First-principles data

Q: What does rVV10 give for triclinic Tl2H2TeSe (space group P-1, #2) (remark: doubtful: it relaxed to a cell whose proportions differ from the given one's by over 8%)?
A: The bulk elastic modulus is 10 GPa.